At the r2SCAN level, LaAgPb5 (space group P4/mmm) (biaxially strained by +1.5% in the (001) plane, cell otherwise fixed) shows an electronic density of states near the Fermi level (within about 0.2 eV) of 0.428 states/eV per atom.
At the PBEsol level, ZrWN2 (space group P4/mmm) shows a computed E_gap of 0.00 eV.